Simulation summary

Calculations on inward diffusion of B at the Cu(111) surface (2.0 B atoms/nm², from its most stable site on the surface to that up to 2.15 Å deep) with r2SCAN+rVV10 + harmonic transition-state theory on rescaled rev-vdW-DF2 geometries and vibrations (remark: not checked against measurements) yield a rate constant at 200 °C expressed as log₁₀(k/s⁻¹) of 8.7, a rate constant at 300 °C expressed as log₁₀(k/s⁻¹) of 9.5 and a rate constant at 400 °C expressed as log₁₀(k/s⁻¹) of 10.0. Calculations on the reaction Si-Si + H2O → Si-OH + H-Si of one molecule with one Si-Si bond in Si$_{52}$N$_{56}$H$_{16}$ model of Si-rich a-SiN:H with 13% hydrogen content (at one 2.26 Å bond selected for low transition-state energy, attacked Si coordinated by 3 N and 1 Si, leaving Si by 3 N and 1 Si, its other bonds at 96°, 109° and 122° to the breaking bond) with transition-state theory on r2SCAN+rVV10 (remark: not checked against measurements; the glass is a bond-switching model; may be several orders of magnitude too high; the highest of 2 saddles; no tunnelling or back reaction) yield a log10 of the reaction rate constant k in s⁻¹ at 25 °C, starting from the molecular precursor state beside the bond of -9.1 and a log10 of the number of reactions per bond per second at 25 °C when equilibrated with the gas at 1 bar of -9.1. With rev-vdW-DF2 + harmonic transition-state theory, we obtain for H out-diffusion at Sc-terminated ScSi(010) (axes c < a < b, 1.7 H atoms/nm², from its most stable site up to 2.15 Å deep to that on the surface, no tunneling) (remark: not checked against measurements) a rate constant at 200 °C expressed as log₁₀(k/s⁻¹) of 6.7, a rate constant at 300 °C expressed as log₁₀(k/s⁻¹) of 7.8 and a rate constant at 400 °C expressed as log₁₀(k/s⁻¹) of 8.6. Calculations on outward diffusion of H at the Ir(111) surface (1.7 H atoms/nm², from its most stable site 2.15 to 4.3 Å deep to that up to 2.15 Å deep, no tunneling) with r2SCAN+rVV10 + harmonic transition-state theory on rescaled rev-vdW-DF2 geometries and vibrations yield a rate constant at 200 °C expressed as log₁₀(k/s⁻¹) of 6.8, a rate constant at 300 °C expressed as log₁₀(k/s⁻¹) of 7.8 and a rate constant at 400 °C expressed as log₁₀(k/s⁻¹) of 8.6. With transition-state theory on r2SCAN+rVV10, we obtain for the reaction Ta-O + H2O → Ta-OH + H-O of one molecule with one Ta-O bond in amorphous Ta2O5 (at one 1.85 Å bond picked for a low transition state, with the attacked Ta bonded to 5 O, and the leaving O to 2 Ta at an angle of 134° to the bond) (remark: not checked against measurements; a learned potential made the glass; other bonds change too; may be several orders of magnitude too high; the search is unsure in glasses with a metal; the attacked bond doesn't fully break; a higher saddle may lie on the way; no tunnelling or back reaction) a log10 of the reaction rate constant k in s⁻¹ at 25 °C, starting from the molecular precursor state beside the bond of 2.7 and a log10 of the number of reactions per bond per second at 25 °C when equilibrated with the gas at 1 bar of 2.7. Calculations on the gas-phase reaction cyclo[CH2CH2CH2CHCH] → CpH + H2 with transition-state theory on ωB97M(2)//PBE0-D3(BJ) with Lindemann falloff (remark: the same calculation in ωB97M-V missed its lab check on main-group rates) yield a common logarithm of the gas-phase rate coefficient in s⁻¹ at 300 °C, N$_2$ pressure 100 Pa of -9.9. With RPBE + harmonic transition-state theory on rescaled rev-vdW-DF2 geometries and vibrations, we obtain for outward hopping of atomic N at the Ru(0001) facet (weakest-bound N_ads of 3 per cell (5.2 atoms nm⁻²), starting 2.15–4.3 Å below the surface and ending in the first 2.15 Å below it, both at minimum-energy sites, coadsorbates staying on the surface) (remark: not checked against measurements) a rate constant at 200 °C expressed as log₁₀(k/s⁻¹) of -0.1, a rate constant at 300 °C expressed as log₁₀(k/s⁻¹) of 2.1 and a rate constant at 400 °C expressed as log₁₀(k/s⁻¹) of 3.7. Calculations on the reaction Si-CH3 + NH3 → Si-NH2 + CH4 of one molecule with one Si-CH3 bond in OSG network (SiCOH) of composition Si$_{30}$C$_{10}$O$_{55}$H$_{30}$ with a third as many CH3 groups as silicon atoms (one representative site, d(Si–C) = 1.83 Å, attacked Si bound to 3 O + 1 C, leaving C to 3 H + 1 Si, ∠Si–C–X = 108°, 112°, 113°) with transition-state theory on r2SCAN+rVV10 (remark: not checked against measurements; the glass is a bond-switching model; may be several orders of magnitude too high; no tunnelling or back reaction) yield a log10 of the reaction rate constant k in s⁻¹ at 25 °C, starting from the molecular precursor state beside the bond of -25.2 and a log10 of the number of reactions per bond per second at 25 °C when equilibrated with the gas at 1 bar of -28.1. With BEEF-vdW + harmonic transition-state theory on rescaled rev-vdW-DF2 geometries and vibrations, we obtain for F diffusion into the Si-terminated C54-TiSi$_2$(111) surface (axes a < b < c, the most weakly bound atom of an adsorbed layer of 4.4 F atoms/nm² (3 per cell), with the others left on the surface, from its most stable site up to 2.15 Å deep to that 2.15 to 4.3 Å deep) (remark: not checked against measurements; the clean surface is partly reconstructed; a lower route may have been missed) a rate constant at 200 °C expressed as log₁₀(k/s⁻¹) of 9.2, a rate constant at 300 °C expressed as log₁₀(k/s⁻¹) of 9.9 and a rate constant at 400 °C expressed as log₁₀(k/s⁻¹) of 10.4. Calculations on outward diffusion of N at the Ni/Si-terminated NiSi(111) surface (axes b < a < c, the most weakly bound atom of an adsorbed layer of 5.2 N atoms/nm² (4 per cell), with the others left on the surface, from its most stable site up to 2.15 Å deep to that on the surface) with r2SCAN+rVV10 + harmonic transition-state theory on rescaled rev-vdW-DF2 geometries and vibrations (remark: not checked against measurements; the layer reconstructs the surface, and other reconstructions may be lower) yield a rate constant at 200 °C expressed as log₁₀(k/s⁻¹) of 8.8, a rate constant at 300 °C expressed as log₁₀(k/s⁻¹) of 9.6 and a rate constant at 400 °C expressed as log₁₀(k/s⁻¹) of 10.1. Calculations on inward diffusion of O at the Ni-terminated δ-Ni2Si(100) surface (axes b < a < c, the most weakly bound atom of an adsorbed layer of 5.7 O atoms/nm² (3 per cell), with the others left on the surface, from its most stable site up to 2.15 Å deep to that 2.15 to 4.3 Å deep) with rev-vdW-DF2 + harmonic transition-state theory (remark: not checked against measurements; a whole plane shifted sideways, so it may depend on the slab's size) yield a rate constant at 200 °C expressed as log₁₀(k/s⁻¹) of -10.1, a rate constant at 300 °C expressed as log₁₀(k/s⁻¹) of -6.1 and a rate constant at 400 °C expressed as log₁₀(k/s⁻¹) of -3.2. With transition-state theory on r2SCAN+rVV10, we obtain for the reaction Al-N + H2O → Al-OH + H-N of one molecule with one Al-N bond in Al$_3$O$_3$N in the amorphous state (at a representative 1.82 Å Al–N bond, with the attacked Al coordinated by 2 O and 2 N, and the leaving N by 4 Al at 106°, 115° and 127° to that bond) (remark: not checked against measurements; a learned potential made the glass; other bonds change too; the search is unsure in glasses with a metal; includes the molecule's move from another atom, where it may react more easily; the attacked bond doesn't fully break; no tunnelling or back reaction) a log10 of the reaction rate constant k in s⁻¹ at 400 °C, starting from the molecular precursor state beside the bond of 2.7 and a log10 of the reaction rate constant k in s⁻¹ at 900 °C, starting from the molecular precursor state beside the bond of 7.3. With BEEF-vdW + harmonic transition-state theory on rescaled rev-vdW-DF2 geometries and vibrations, we obtain for boron in-diffusion at Rh(111) (1.8 B atoms per nm², from the lowest-energy adsorption site to the lowest-energy subsurface site at depth ≤ 2.15 Å) (remark: not checked against measurements) a rate constant at 200 °C expressed as log₁₀(k/s⁻¹) of 1.3, a rate constant at 300 °C expressed as log₁₀(k/s⁻¹) of 3.3 and a rate constant at 400 °C expressed as log₁₀(k/s⁻¹) of 4.8. Calculations on H diffusion into the Al/Sc-terminated Al$_3$Sc(111) surface (H areal density 1.1 nm⁻², initial state: most stable surface site, final state: most stable subsurface site no deeper than 2.15 Å, no tunneling) with BEEF-vdW + harmonic transition-state theory on rescaled rev-vdW-DF2 geometries and vibrations (remark: not checked against measurements) yield a rate constant at 200 °C expressed as log₁₀(k/s⁻¹) of 5.5, a rate constant at 300 °C expressed as log₁₀(k/s⁻¹) of 6.9 and a rate constant at 400 °C expressed as log₁₀(k/s⁻¹) of 7.9. With transition-state theory on r2SCAN+rVV10, we obtain for the reaction Si-N + HF → Si-F + H-N of one molecule with one Si-N bond in Si$_2$N$_2$O in the amorphous state (one bond chosen as representative, 1.75 Å long, coordination 4 N at the attacked Si and 3 Si at the leaving N, angles to the bond at that N 109° and 121°) (remark: not checked against measurements; a learned potential made the glass; may be several orders of magnitude too high; the attacked bond doesn't fully break; no tunnelling or back reaction) a log10 of the reaction rate constant k in s⁻¹ at 25 °C, starting from the molecular precursor state beside the bond of -18.7 and a log10 of the number of reactions per bond per second at 25 °C when equilibrated with the gas at 1 bar of -19.3. Calculations on the reaction Si-C + NH3 → Si-NH2 + H-C of one molecule with one Si-C bond in non-crystalline SiBCN with 8 atom % H (represented by Si$_{28}$B$_{24}$N$_{54}$C$_8$H$_{10}$) (one representative site, d(Si–C) = 1.88 Å, attacked Si bound to 3 N + 1 C, leaving C to 1 B + 3 Si, ∠Si–C–X = 77°, 99°, 115°) with transition-state theory on r2SCAN+rVV10 (remark: not checked against measurements; the glass is a bond-switching model; other bonds change too; this glass's gap and easiest reactions may be those of defects; the highest of 2 saddles; the H passes by way of another atom; includes the molecule's move from another atom, where it may react more easily; a higher saddle may lie on the way; the search may have missed a lower form; no tunnelling or back reaction) yield a log10 of the reaction rate constant k in s⁻¹ at 400 °C, starting from the molecular precursor state beside the bond of -14.4 and a log10 of the reaction rate constant k in s⁻¹ at 900 °C, starting from the molecular precursor state beside the bond of -2.6.